Calculated properties

DFT (LDA) run on single TaOCl2 sheet adopting the NbOI2 crystal structure, polar initial guess, then relaxed (remark: the same calculation in r2SCAN+rVV10 missed its lab check; it has no polar well) finished: metal off-centering along the M–O chain direction = 0.000 Å
r²SCAN+rVV10 run on single HfOBr2 sheet adopting the NbOI2 crystal structure, polar initial guess, then relaxed (remark: this method missed its lab check; it has no polar well; another form is lower than the polar one) finished: metal off-centering along the M–O chain direction = 0.000 Å